compound	case	functional	remark	result
amorphous indium-gallium oxide (2:1 In:Ga)	In atom (bonded to 5 O; to 6 O without the defect; 2.52 Å from the defect) at an O vacancy (charge +2; the missing O was bonded to 2 In and 1 Ga; nearest metals Ga at 2.0 Å, In at 2.0 Å, In at 2.5 Å, In at 3.4 Å and In at 3.4 Å)	HSE06 on r²SCAN geometries	such values missed their lab check, which had only other elements; a learned potential made the glass	quadrupole coupling constant C_Q of ¹¹⁵In 300 MHz
amorphous In-Zn oxide (In:Zn = 1:2)	In atom (bonded to 6 O; 3.95 Å from the defect) at an O vacancy (charge +2; the missing O was bonded to 2 In and 2 Zn; nearest metals In at 2.2 Å, Zn at 2.2 Å, In at 2.3 Å, Zn at 2.8 Å and Zn at 3.4 Å)	LAK on r²SCAN geometries	such values missed their lab check, which had only other elements; a learned potential made the glass	quadrupole coupling constant C_Q of ¹¹⁵In 337 MHz
amorphous In-Ga-Zn oxide (In:Ga:Zn = 3:1:1)	In atom (bonded to 6 O at 2.04 to 2.33 Å), defect-free, quenched sample 5	DFT (r2SCAN)	such values missed their lab check, which had only other elements; a learned potential made the glass	quadrupole coupling constant C_Q of ¹¹⁵In 189 MHz; η_Q 0.21
amorphous indium-zinc oxide (5:1 In:Zn)	In atom (with a share of the trapped electrons; neighbours O at 2.06, 2.08, 2.19 and 2.52 Å; nearest metal In at 2.77 Å; 2.0 Å from the defect) at an O vacancy holding one H (charge -1; as H on metal; the missing O was bonded to 4 In; nearest metals In at 1.9 Å, In at 2.0 Å, In at 2.3 Å, In at 2.9 Å and Zn at 3.7 Å)	LAK on r²SCAN geometries	such values missed their lab check, which had only other elements; a learned potential made the glass; it may ionize in a larger cell; metals trap two of the electrons, and in HSE06 such forms are almost never as stable as charge +1	quadrupole coupling constant C_Q of ¹¹⁵In -233 MHz; η_Q 0.87
amorphous indium-zinc oxide (2:1 In:Zn)	In atom (bonded to 6 O; 3.32 Å from the defect) at interstitial H (charge -1; as H on metal; nearest metals Zn at 1.7 Å, In at 1.9 Å, In at 2.7 Å, In at 3.1 Å and In at 3.2 Å)	LAK on r²SCAN geometries	such values missed their lab check, which had only other elements; a learned potential made the glass; usually not the lowest form at this charge	quadrupole coupling constant C_Q of ¹¹⁵In 247 MHz
amorphous In2O3	In atom (bonded to 5 O; 3.43 Å from the defect) at interstitial H (charge -1; as H on metal; nearest metals In at 1.9 Å, In at 2.7 Å, In at 2.9 Å, In at 3.1 Å and In at 3.2 Å)	DFT (r2SCAN)	such values missed their lab check, which had only other elements; a learned potential made the glass; usually not the lowest form at this charge	quadrupole coupling constant C_Q of ¹¹⁵In -158 MHz; η_Q 0.14
amorphous indium-gallium oxide (1:1 In:Ga)	In atom (neighbours O at 2.06, 2.10 and 2.10 Å; H at 1.68 Å; nearest metal Ga at 3.39 Å; 1.68 Å from the defect) at interstitial H (charge -1; as H on metal; nearest metals In at 1.7 Å, Ga at 2.7 Å, In at 2.8 Å, Ga at 2.8 Å and Ga at 3.4 Å)	DFT (r2SCAN)	such values missed their lab check, which had only other elements; a learned potential made the glass; usually not the lowest form at this charge	quadrupole coupling constant C_Q of ¹¹⁵In -448 MHz; η_Q 0.18
amorphous InGaZnO_x (In/Ga/Zn molar ratio 5/1/6)	In atom (bonded to 6 O; 3.63 Å from the defect) at interstitial H (charge -1; as a hydroxyl; nearest metals Zn at 2.4 Å, In at 2.4 Å, Zn at 2.4 Å, In at 2.5 Å and Zn at 2.9 Å)	DFT (r2SCAN)	such values missed their lab check, which had only other elements; a learned potential made the glass; the structure isn't a minimum in HSE06; it may ionize in a larger cell; metals trap two of the electrons, and in HSE06 such forms are almost never as stable as charge +1	quadrupole coupling constant C_Q of ¹¹⁵In -138 MHz; η_Q 0.33